Simulation summary

HSE06 on r2SCAN geometries gives an In atom (bonded to 6 O; 2.52 Å from the defect) at interstitial H (charge -1; as a hydroxyl; nearest metals In at 2.5 Å, Ga at 2.7 Å, In at 2.8 Å, In at 2.8 Å and In at 3.1 Å) in amorphous In-Ga mixed oxide with a molar In-to-Ga ratio of 3:1 (remark: such values missed their lab check, which had only other elements; a learned potential made the glass; metals trap two of the electrons, and in HSE06 such forms are almost never as stable as charge +1) a ¹¹⁵In quadrupolar coupling constant C_Q of -281 MHz.
HSE06-D3//r2SCAN+rVV10 predicts that BCl3 adsorbed on AlN(10-10) carrying a single OH on every top-layer Al and a single H on every top-layer N (coverage 1.08 per nm², intact) (remark: not checked against measurements; the surface is metastable, as it has a lower form; a bond of the surface opens) has a binding energy to the surface (negative if bound) of -1.72 eV.
transition-state theory on RPBE with PBEsol's prefactor predicts that a single Ag adatom on W(211) (remark: the same calculation in r2SCAN+rVV10 missed its lab check on barriers) has a hopping rate per path in the easiest direction at 25 °C of 3e+08 s⁻¹, a hopping rate per path in the easiest direction at 100 °C of 1.5e+09 s⁻¹, a hopping rate per path in the easiest direction at 250 °C of 9.8e+09 s⁻¹ and a hopping rate per path in the easiest direction at 400 °C of 2.7e+10 s⁻¹.
DFT-PBEsol predicts that the Mo_Si substitutional defect at the (101) twin boundary in MnP-type NiSi (one solute atom per 1.01 nm²) (remark: not checked against measurements; the fracture surfaces are metastable; may depend strongly on the coverage) has a Δ(2γ_int) per solute atom in the Rice-Wang model, solute at its most stable site on either fracture surface (negative = embrittling) of 0.17 eV.
HSE06-D3(BJ)//r2SCAN+rVV10 predicts that the reaction Zr* + 4 F* + CH3CN(g) → Zr vacancy + ZrF4(CH3CN)(g) at a top Zr atom (originally bonded to 6 F; already out on the surface, 6.4 Å from its lattice site) on fluorinated monoclinic ZrO2(-111), with 18.0 F per nm² (in a rebuilt form of the surface, 1.33 nm² cell) (remark: not checked against measurements; the surface has many rebuilt forms, and lower ones may exist; the surface is metastable, as it has a lower form) has an energy of the overall reaction per atom removed of 1.71 eV.
hybrid DFT (HSE06) gives the La-F pair (La_Zr–F_O) in zircon (ZrSiO4) (charge -1, spin 1/2, about Cs symmetry, nucleus: La with 7 O at 2.31 to 2.48 Å and 1 F at 2.54 Å, part of the defect, 3.78 Å from the atom with the most spin) (remark: hardly checked against measurements for such a metal; this charge is never the stable one; the isotropic part lacks core polarization) an isotropic HFCC for lanthanum-139 of -0.33 MHz and an anisotropic HF constant b of ¹³⁹La (defined by A∥ = a + 2b) of 0.25 MHz.
LAK on r2SCAN geometries predicts that an O atom (bonded to 2 In and 1 Zn at 1.93 to 2.07 Å) in a-InGaZnO (In:Ga:Zn = 1:1:2) (defect-free, quenched sample 7) (remark: such values missed their lab check; a learned potential made the glass) has a ¹⁷O C_Q of 3.33 MHz.
DLPNO-CCSD(T)/CBS//B3LYP-D4 plus ωB97M-V/SMD solvation predicts that neutral Si–N hydrolysis of Si(NH2)3-NH2 (Si3N4 cluster model) in water (2 further explicit waters, in pure water, associative path) (remark: this method missed its lab check) has a complexation free energy at 25 °C (reactant complex minus separated reactants) of 19.9 kJ/mol, a Gibbs free energy of the first transition state (Si-O bond formation) relative to the separated reactants at 25 °C of 89.5 kJ/mol, a Gibbs free energy of the intermediate (adduct) relative to the separated reactants at 25 °C of -0.4 kJ/mol, a Gibbs free energy of TS2 (Si–N bond cleavage) relative to the separated reactants at 25 °C of 4.0 kJ/mol and a Gibbs free energy change from the separated reactants to the product complex at 25 °C of -41.8 kJ/mol.
DFT (r2SCAN) predicts that an O atom (bonded to 2 In, 1 Ga and 1 Zn; 3.97 Å from the defect) at an O vacancy holding two H (charge +2; as one H on metal and a hydroxyl; the missing O was bonded to 2 In, 1 Ga and 1 Zn; nearest metals In at 2.2 Å, Zn at 2.2 Å, In at 2.3 Å, Ga at 2.3 Å and In at 3.4 Å) in a-InGaZnO (In:Ga:Zn = 5:1:3) (remark: not checked against measurements; a learned potential made the glass; without the cell's charged background, about 0.2 eV higher per unit of positive charge; with the core hole its sign may differ) has an initial-state O 1s core-level shift (CLS) from the mean O binding energy in the defect-free film of 0.27 eV and a ΔEB(O 1s, initial state) with respect to the same site in the defect-free cell of 0.23 eV.
binary-encounter-Bethe (BEB) theory on G0W0 levels//ωB97X-D3(BJ) gives gaseous ZrMe2 (name: dimethylzirconium) (remark: not checked against measurements; a ground state's spin is unsure) a Maxwell-averaged electron ionisation rate coefficient ⟨σv⟩ at Te = 2 eV of 1.9e-15 m³/s, a Maxwell-averaged electron ionisation rate coefficient ⟨σv⟩ at Te = 3 eV of 8.6e-15 m³/s, a Maxwell-averaged electron ionisation rate coefficient ⟨σv⟩ at Te = 5 eV of 3.5e-14 m³/s and a Maxwell-averaged electron ionisation rate coefficient ⟨σv⟩ at Te = 10 eV of 1.3e-13 m³/s.
binary-encounter-Bethe (BEB) theory on G0W0 levels//ωB97X-D3(BJ) predicts that gaseous BH2Br (name: bromoborane) (remark: this method missed its lab check) has a peak total electron-impact ionisation cross-section of 6.92 Å².
LAK on r2SCAN geometries gives an O atom (bonded to 2 In and 1 Ga at 1.79 to 2.11 Å) in amorphous In-Ga mixed oxide with a molar In-to-Ga ratio of 1:2 (defect-free, quenched sample 5) (remark: such values missed their lab check; a learned potential made the glass) a ¹⁷O C_Q of 3.40 MHz.
transition-state theory with Eckart tunneling on PBE0-D3(BJ)//ωB97X-D3(BJ) gives the gas-phase allyl/hydride exchange between CpMo(CO)2(C3H5) and SiH2Cl2, forming CpMo(CO)2H and SiHCl2CH2CHCH2 (remark: not checked against measurements; part of the path wasn't followed, so the barrier may be higher) a log₁₀[k∞(100 °C)/(cm³ molec⁻¹ s⁻¹)] of -34.9, a log₁₀[k∞(200 °C)/(cm³ molec⁻¹ s⁻¹)] of -30.8, a log₁₀[k∞(300 °C)/(cm³ molec⁻¹ s⁻¹)] of -28.1 and a log₁₀[k∞(400 °C)/(cm³ molec⁻¹ s⁻¹)] of -26.2.
DFT (r2SCAN) gives substitutional Li on the Ta site in amorphous Ta39Al14N47 (mean over sites) (remark: not checked against measurements; a learned potential made the glass) a substitutional energy with respect to bulk lithium and bulk tantalum of 0.24 eV.
RPBE on r2SCAN geometries predicts that Nb migration by the vacancy mechanism in RhAl (Pm-3m) (on Al's site, paired with a vacancy of Al) (remark: not checked against measurements; activation energies built on it missed their lab check) has a 3D migration barrier of 2.74 eV and an energy of the highest solute–vacancy exchange transition state above the lowest-energy solute–vacancy pair of 2.74 eV.
DFT (r2SCAN) gives In diffusing by the vacancy mechanism in Ni2Al3 (P-3m1) (on Al's site, paired with a vacancy of Al, rich limits set by the pure elements or spontaneous vacancies, ignoring other compounds) (remark: this method missed its lab check; an upper bound; diffusion in real samples may be far faster) a Ni-rich activation energy for diffusion via equilibrium vacancies of 2.87 eV and an Al-rich activation energy for diffusion via equilibrium vacancies of 3.93 eV.
DFT (r2SCAN) predicts that Zn in an interstitial position in Mo2C (Pbcn) (remark: not checked against measurements) has a dissolution energy of Zn, referenced to bulk Zn of 4.36 eV.
DD-PBE0 on HSE06 geometries predicts that Ge-site Rh in rutile GeO2 (P42/mnm) (charge +1, spin 1, about D2h symmetry, nucleus: O with 2 Ge at 1.90 to 1.91 Å and 1 Rh at 1.92 Å, 1.92 Å from the atom with the most spin, mean of 2 alike) has an isotropic ¹⁷O HFCC of -3.09 MHz, an A_dip(¹⁷O) (A∥ = A_iso + 2A_dip) of -7.50 MHz, a CQ(¹⁷O) of 7.17 MHz and a Voronoi spin population of the atom of 0.104 electrons.
PBE0-D3(BJ)/SMD//B3LYP-D4 gives the Zn-O bond-breaking reaction between HF and Zn(OH)(H2O)2-OIn(OH)2(H2O) in water (model cluster for oxides of In, Ga, Zn or Sn, including IGZO and ITO) (3 further explicit waters, etchant at 1 mol/L, a path on which the metal first binds the new group) (remark: this method missed its lab check; the change with temperature is unreliable; the metal has fewer neighbors than in many solids, so may react far more easily than its film; the metal may hold too few waters; ωB97M-V's barriers on metals are below measured ones; forms with a further bridge, which can be much lower, were left out) a common logarithm of the transition-state theory (TST) rate per bond per second in 1 molar etchant at 80 °C of 6.8.
RPBE//rev-vdW-DF2 gives Si2H6 adsorbed on a silicon-terminated NbSi2(10-12) slab precovered with 9.1 chlorine atoms per nm² (1.53 nm² cell) (remark: the same calculation in rev-vdW-DF2 missed its lab check on clean surfaces; the surface itself rearranges; the layer rearranges into a lower form than its reference; an adsorbed state may be short-lived; it may split as it lands; the layer has a lower arrangement that the search missed; the search may have missed a lower arrangement of the layer; may include a further rebuilding of the surface; it binds differently on the clean surface) a change in adsorption energy relative to the clean surface (positive = weaker binding) of 0.35 eV.
hybrid DFT (HSE06) gives an O vacancy with added N near the interface of amorphous Al2O3 on β-Ga2O3(-201) (1.1 Å into the β-Ga2O3 from interface 1) (remark: one site in one model; this method missed its lab check) an isotropic 14N hyperfine parameter at the most spin-polarized atom in charge state 0 of 32.7 MHz.
transition-state theory on HSE06//r2SCAN+rVV10 with r2SCAN+rVV10's prefactor predicts that a single Au adatom on the hydroxylated (0001) surface of α-Al2O3, 15.3 bridging OH groups per square nanometre (remark: the same calculation in r2SCAN+rVV10 missed its lab check on barriers) has a hopping rate per path in the easiest direction at 25 °C of 5.1e+06 s⁻¹, a hopping rate per path in the easiest direction at 100 °C of 6.7e+07 s⁻¹, a hopping rate per path in the easiest direction at 250 °C of 1.3e+09 s⁻¹ and a hopping rate per path in the easiest direction at 400 °C of 6.5e+09 s⁻¹.
PBEsol on r2SCAN geometries gives Be diffusing by the vacancy mechanism in RhSi (Pnma) (on Si's site, paired with a vacancy of Si, axes b < a < c) (remark: not checked against measurements; activation energies built on it missed their lab check) a diffusion barrier along [010] of 0.83 eV, an upper limit on the migration energy for diffusion in all three dimensions of 1.80 eV and an energy of the highest solute–vacancy exchange transition state above the lowest-energy solute–vacancy pair of 0.83 eV.
r2SCAN on HSE06 geometries gives Co on Ti's site in rutile TiO2 (P42/mnm) (charge 0, spin 1/2, about C1 symmetry, nucleus: O with 1 Co at 1.85 Å and 2 Ti at 1.96 to 2.06 Å, 1.85 Å from the atom with the most spin) (remark: a lower, rearranged state exists; in a test radical the isotropic part was over 25% off the all-electron value) an isotropic ¹⁷O HFCC of -7.04 MHz and an A_dip(¹⁷O) (A∥ = A_iso + 2A_dip) of -16.0 MHz.